RPBE predicts that Pt2Ni2GeSi3 (Pm, no. 6) (ε_[010] = -0.8%, uniaxial) has a calculated bandgap energy of 0.00 eV.
TPSS gives La2ScAlO6 (P4/mmm) (at 2 GPa) a calculated bandgap energy of 3.02 eV.